Formula & Space group & Functional & Result \\
\hline
GaGeAs & P3m1, trigonal & r2SCAN+rVV10 & phononic thermal conductivity κ$_{ph}$ parallel to the crystallographic a axis at 300 K from the BTE at the r2SCAN level 40.68 W/m·K; lattice contribution to the thermal conductivity along b at 300 K (Boltzmann transport, r2SCAN meta-GGA) 40.68 W/m·K; lattice thermal conductivity κ$_L$ in the c direction at 300 K from the phonon BTE with the r2SCAN functional 33.28 W/m·K; phonon mean free path at 50% cumulative lattice thermal conductivity at 300 K (BTE, r2SCAN) 208.1 nm; isotopically pure average lattice thermal conductivity at 300 K (r2SCAN, BTE) 40.06 W/m·K; relative weight of four-phonon processes in the scattering of heat-conducting phonons at 300 K (r2SCAN Boltzmann transport) 9.1 % \\
Ag2Au3In & R32 & r2SCAN & modulus of rigidity 22 GPa; modulus of elasticity in tension 62 GPa \\